the (110) tetragonal Sr5MgIn4 surface (P4/mmm) (11.4 Å thick film) was studied in r²SCAN+D4 (remark: doubtful), where its near-Fermi-level density of states (DOS, window half-width ≈ 0.2 eV) equals 0.621 states/eV per atom.
A hydrogen-on-oxygen substitution (HO) in rhombohedral La3BiO (R-3m) (1/9 substitution) was studied in DFT (r2SCAN), where its a-axis lattice constant equals 7.177 angstrom, its unit cell dimension c equals 8.822 angstrom, its average bond length at the dopant site (6 nearest neighbors) equals 2.559 angstrom and its lattice volume change on a per-atom basis equals 0.555 %.